Calculated properties

Calculations on Nb3 O24 Sc11 (P1, triclinic) with DFT (r2SCAN) yield a hole mass (at 13° from a) of 1.8 m_e, a hole mass (at 35° from the normal to the ab plane) of 6.9 m_e and a hole mass (at 19° from the normal to the ac plane) of 10 m_e. With DFT (r2SCAN), we obtain for Al2 Ba1 Zn9 (I41/amd, tetragonal) a resistivity times mean free path along worst axis of 20.7 ×10⁻¹⁶ Ω m². With DFT (r2SCAN), we obtain for Al2 B2 Ca1 O7 (R32, rhombohedral) a field gradient Vzz (Ca) of -3.21 ×10²¹ V/m², a field gradient's asymmetry (Ca) of 0.00, a quadrupole coupling size (Ca) of 3.16 MHz, a highest NQR line (Ca) of 0.678 MHz, a field gradient Vzz (Al) of -3.15 ×10²¹ V/m² and a field gradient's asymmetry (Al) of 0.00. With DFT (r2SCAN), we obtain for Mg3 Pd1 Zn1 (C2/m, monoclinic) an absorption of a small sphere in water (400 to 700 nm) of 13 μm²/μm³ and an absorption of a small sphere in water (700 to 1350 nm) of 3.4 μm²/μm³. Calculations on Mg1 Mn3 Ni1 O8 (R-3m, rhombohedral) with r2SCAN+U yield a formation energy of -1.9 eV/atom. With r2SCAN+rVV10, we obtain for I5 Li3 Tl2 (C2/m, monoclinic) a mean electron effective mass of 0.58 m_e. Calculations on TiRhPdGe (I-4m2) with DFT (r2SCAN) yield an electrons per atom (filled shells, Ti 3d) of 2.8, a band centre from the Fermi level (filled shells, Ti 3d) of -2.53 eV, an electrons per atom (filled shells, Rh 4d) of 8.4, a band centre from the Fermi level (filled shells, Rh 4d) of -3.04 eV, an electrons per atom (filled shells, Pd 4d) of 9.2 and a band centre from the Fermi level (filled shells, Pd 4d) of -4.13 eV. Calculations on Sc3MgGa (Cmcm) with DFT (r2SCAN) yield a bulk modulus of 65 GPa. Calculations on Sc2 Te6 Tl3 U1 (C2/m, monoclinic) with r2SCAN+rVV10 yield a mean Bader basin volume (Tl) of 31.6 Å³, a mean Bader basin volume (Sc) of 12.2 Å³, a mean Bader basin volume (U) of 24.0 Å³ and a mean Bader basin volume (Te) of 41.5 Å³. Calculations on Cr1 Np1 O6 Ra2 (Fm-3m, cubic) with hybrid DFT (HSE06) yield a calculated band gap of 3.0 eV. With DFT (r2SCAN), we obtain for Bi1 La2 Rh4 Sb3 (P-4m2, tetragonal) a net spin moment (with spin-orbit coupling) of 0.84 μB per formula unit. Calculations on ordered Sc5Ge1.5Si1.5 (P-62m, hexagonal) with DFT (r2SCAN) yield a states at the Fermi level of 0.56 per eV per atom. Calculations on O4 Rh1 Sr2 (I4/mmm, tetragonal) with DFT (r2SCAN) yield a mean spins with what they induce (Rh) of 1.07 μB. Calculations on Ac2 Ce1 Cr1 O6 (Fm-3m, cubic) with r2SCAN+U yield a states at the Fermi level of 0.17 per eV per atom. With DFT (r2SCAN), we obtain for La2Pd5Si (I4mm) an absorption of a small sphere in water (400 to 700 nm) of 19 μm²/μm³ and an absorption of a small sphere in water (700 to 1350 nm) of 5.2 μm²/μm³. Calculations on La2 P1 S1 (P4/mmm, tetragonal) with r2SCAN+rVV10 yield a field gradient Vzz (P) of 0.32 ×10²¹ V/m², a field gradient's asymmetry (P) of 0.00, a field gradient Vzz (S) of -0.75 ×10²¹ V/m², a field gradient's asymmetry (S) of 0.00, a quadrupole coupling size (S) of 1.26 MHz and a highest NQR line (S) of 0.631 MHz.